Calculated properties

BaSrZrTiO6 (space group Pmm2, No. 25) by PW91 => CBM effective mass 0.61 mₑ